Computed values

reaction Ir(MeCp)(cod)* → Ir(MeCp)* + cod* on Ir(211), cod: 1,5-cyclooctadiene; rev-vdW-DF2 (remark: DFT didn't follow the whole path; an earlier saddle may be higher); stretched Ir-C bond length in the TS geometry (bond breaking): 3.24 angstrom; ν_imag of the transition state (magnitude, slab frozen): 91 cm^-1; net charge on the adsorbate at the saddle point (Bader partitioning): -0.31 e; change in forward activation energy on including zero-point energy: -0.07 eV